Computed values

[r²SCAN ΔSCF on r²SCAN+rVV10 geometries] hydroxylated wz-ZnO(0001) (5.6 μ-OH nm⁻²), surface Zn atom (bonded to 4 O; 1.3 Å below the adsorbate-free surface's top heavy atom; one of 2 alike) beside intact adsorbed H2O, surface concentration Γ = 0.92 nm⁻² (remark: the slab has an unscreened polarization field; the slab's own field lowers the top's lines by roughly 0.2 eV against the substrate's; its calibration, in a metal, may not carry over; a bond of the surface opens): core-level Zn 2p3/2 binding energy (from the vacuum level of the adsorbate-free surface, calibrated to one measured line) = 1024.50 eV